Ba1 O6 Ta2 [P4/mmm, no. 123]
functional: B3PW91
computed widest gap near the Fermi level: 3.897 eV
computed gap between filled and empty levels: 3.897 eV
expt.: Ba1 O6 Ta2 (orthorhombic): band gap 4.1 eV

petedunnite (CaZnSi$_{2}$O$_{6}$) [C2/c, no. 15], B$_{Si}$, substitution level 1/8
functional: PBEsol
computed widest gap near the Fermi level: 4.012 eV
computed gap between filled and empty levels: 0.183 eV

Al2 S3 [I4$_{1}$md, no. 109], Sb$_{S}$ (3-fold site), substitution level 1/24
functional: B3PW91
remark: doubtful
computed widest gap near the Fermi level: 1.583 eV
expt.: undoped Al2 S3 (α, P61): band gap 4.1 eV (300 K)

Br1 H4 I1 Li2 O2 [Pmm2, no. 25]
functional: r2SCAN
computed widest gap near the Fermi level: 4.519 eV
computed gap between filled and empty levels: 4.519 eV

Rb2H2SeO2Cl4 [Cmc21], N substituting for O (3-fold site), 1 in 8
functional: HSE06
remark: doubtful: the cell's symmetry or starting geometry may have kept it from a lower structure
computed widest gap near the Fermi level: 3.188 eV
computed gap between filled and empty levels: 0.531 eV
largest spin moment on one atom: 0.208 μB

Ag2Cu2TiS4 [I-42m], Se substituting for S, 1 in 16
functional: HISS
computed widest gap near the Fermi level: 2.739 eV
computed gap between filled and empty levels: 2.739 eV

LN-type ZnSnO$_{3}$, Te$_{Sn}$, substitution level 1/8
functional: DD-r²SCANH
computed widest gap near the Fermi level: 2.847 eV
computed gap between filled and empty levels: 2.847 eV
expt.: undoped ZnSnO3 (R3c): band gap 3.4 eV

Al5 As7 Ga2 [R3m, no. 160]
functional: GW (G0W0 from r²SCAN)
computed widest gap near the Fermi level: 1.845 eV
computed gap between filled and empty levels: 1.845 eV

Be1 Cd1 Hg1 S3 [P3m1, no. 156], neutral S$_{Hg}$, periodic cell with 24 atoms
functional: CAM-B3LYP
remark: doubtful
computed widest gap near the Fermi level: 3.643 eV

Au3 Lu3 Sb4 [I$\bar{4}$3d, no. 220]
functional: PBEsol
computed widest gap near the Fermi level: 0.591 eV
computed gap between filled and empty levels: 0.591 eV

chalcopyrite ZnGeP2 [I-42d], Si substituting for P, 1 in 16
functional: PBEsol
computed widest gap near the Fermi level: 0.797 eV
computed gap between filled and empty levels: 0.000 eV
expt.: undoped ZnGeP2 (I-42d): band gap 2.2 eV

Ba1 F5 Ti1 [C2/c, no. 15], neutral V$_{F}$ (site 2 of 3), periodic cell with 42 atoms
functional: B1WC
computed widest gap near the Fermi level: 4.412 eV
computed gap between filled and empty levels: 0.964 eV
net spin moment of the cell: 7 μB
largest spin moment on one atom: 1.539 μB